We ran r2SCAN on N on As's site next to Sn on Ga's site in zinc-blende GaAs (F-43m) (charge 0, C3v symmetry) and found that its average distance between the defect N and its 3 neighbouring Ga atoms in a supercell of 64 lattice sites sampled at a single k-point is 2.040 angstrom and its net integrated spin magnetization is 1 Bohr magnetons.